[G0W0@r²SCAN] InAlO3 [No. 194], gap: G0W0, wavelength: 589, thickness: 500: calculated Eg (G0W0, target gap for shifting the spectrum) = 4.83 eV